DFT results

Task: estimate the DFT (r2SCAN) result for B segregated to the (21$\bar{3}$1) twin boundary of hcp Ru (most stable site, one solute atom per 0.93 nm²).
Answer: closest B-Ru separation at the solute atom 2.12 Å, atoms-in-molecules (AIM) charge of the B solute atom -0.16 e and V$_{Voronoi}$ of the B solute 10.3 Å3